Simulation summary

reaction Ru(CH2CHCHCH2)(PhEt)* → Ru(CH2CHCHCH2)* + PhEt* on Ru(0001), PhEt: ethylbenzene
functional: rev-vdW-DF2
remark: this method puts whole depositions too far uphill
reaction energy with each species adsorbed separately: -1.02 eV

Ru interstitial in a-HfAl2O5, q = +3, midgap Fermi level, mean over the most stable site in each supercell
functional: r2SCAN+rVV10 on r2SCAN geometries
remark: not checked against measurements; a learned potential made the glass; the glass settled further in some cells
solution energy referenced to bulk Ru: 3.38 eV
E_sol vs. isolated Ru atom: -3.29 eV

non-polar orthorhombic (Pbcn) HfO2 with Sc on 6.25% of the cation sites, compensating vacancies on 1.56% of the O sites and uncompensated vacancies on 1.56% of the O sites, stress-free, Hf30Sc2O62 SQS supercell, one configuration
functional: PBEsol
remark: not checked against measurements
total energy difference with respect to the polar Pca2_1 polymorph: 86.5 meV per formula unit

hydroxyl-terminated α-Al2O3(0001), 15.3 bridging OH per nm², reaction O-SiMe3* + H2O → O-H* + SiMe3(OH) (inhibitor's displacement; following O-H* + SiMe3(NMe2) → O-SiMe3* + HNMe2; the grafted Si is bonded to one O of the surface), slab model with a 1.37 nm² lateral cell
functional: r2SCAN+rVV10
remark: other bonds change too
difference in zero-point energy between the separated products and the separated reactants (products minus reactants): 0.02 eV